Simulation summary

Calculations on fcc nickel (without spin polarization) with GGA-PBE yield an E − E(FM start) of 58.73 meV per Ni atom.